DFT results

Formula	Space group	System	Method	Remark	Result
HfSiO4	I41/amd	Cu on Si's site, in the growth that favours it most, with chemical potentials relative to the elements of -0.47 eV for Cu and -7.1 eV for Si	r2SCAN with HSE06 band edges	not checked against measurements	charge-state +1 formation energy (EF at the VB maximum) 3.17 eV; charge-state 0 formation energy (EF at the VB maximum) 3.78 eV; charge-state -1 formation energy (EF at the VB maximum) 5.48 eV; charge-state -2 formation energy (EF at the VB maximum) 8.69 eV; formation energy for EF in the middle of the band gap 1.45 eV
As dangling bond (backed by two Ga and one In) with Se in place of the As near the interface of Al2O3 on In0.5Ga0.5As(110)	-	0.6 Å deep in In0.5Ga0.5As, from interface 1 at its top (110) face bordering Al2O3	HSE06	one site in one model; the defect moves or rebonds away from this site; not checked against measurements	passivation reaction energy (negative if exothermic) exchanging atoms with trigonal Se and grey As (Fermi level at mid-gap of In0.5Ga0.5As) -0.75 eV
Si2N2O	-	recoiling N atom, sinoite structure, axes c < b < a, bonded to 3 Si, 200-atom cell at 0 K, kicked about 3° off [-100], 76° from pointing at a bonded neighbour, on a line that passes 0.2 Å from the N atom 3.9 Å ahead	r2SCAN molecular dynamics	this method missed its lab check in oxides; from the kinematics of one head-on collision with a free atom	lowest Xe ion impact energy that can deliver the threshold recoil for any residual damage 51.7 eV; knock-on threshold Eth (incident electron energy, any stable defect) 104 keV
antipolar orthorhombic (Pbca) Hf0.5Zr0.5O2 with La on 12.5% of the cation sites and compensating vacancies on 3.12% of the O sites	-	clamped to the polar phase's (001) plane at 0% biaxial strain, in its own lowest orientation, one quasi-random Hf14Zr14La4O62 cell	r2SCAN+rVV10	not checked against measurements	relative energy with respect to the ferroelectric Pca2_1 film 1.5 meV per formula unit